As in place of one Ni atom 3.8 Å below the Ni-terminated δ-Ni2Si(100) surface, axes b < a < c, As relaxes off the site / RPBE on rescaled rev-vdW-DF2 geometries (remark: the same calculation in rev-vdW-DF2 missed its lab check on pure metals; the clean slab may be magnetic; a host atom moved far off its site) / substitution energy (As taken from gaseous AsH3 minus 3/2 H2, Ni returned to ferromagnetic solid Ni) 1.53 eV
substitutional As impurity at a lattice site 2.2 Å beneath the (111) surface of Ir / RPBE on rescaled rev-vdW-DF2 geometries (remark: the same calculation in rev-vdW-DF2 missed its lab check on pure metals) / substitution energy (As taken from gaseous AsH3 minus 3/2 H2, Ir returned to solid Ir) 0.85 eV / segregation energy (from the like site 4.4 Å deep, negative if this site is favored) -0.34 eV